the (1 0 1) body-centered tetragonal carbon surface (10.8 Å thick hydrogen-passivated film) was studied in HSE06, where its electron affinity equals 0.9 eV.